First-principles data

SCAN predicts that monoclinic Re2MoTe6 in C2/m, No. 12 has a near-Fermi-level density of states (DOS, window half-width ≈ 0.2 eV) of 0.573 states/eV per atom.
r2SCAN predicts that tetragonal Fe3Co3Pt2 in P4mm, No. 99 has a near-Fermi-level density of states (DOS, window half-width ≈ 0.2 eV) of 0.480 states/eV per atom, a spin polarization near E_F of -42.64 % and a largest on-site spin moment of 3.251 μB.
r2SCAN gives RhPtAgAl in F-43m (at 5 GPa) a near-Fermi-level density of states (DOS, window half-width ≈ 0.2 eV) of 0.543 states/eV per atom and an average band velocity magnitude at E_F of 4.759 10⁵ m/s.
OFR2 predicts that tetragonal Sr2PtO2F2 in I4/mmm, No. 139 has a near-Fermi-level density of states (DOS, window half-width ≈ 0.2 eV) of 0.415 states/eV per atom.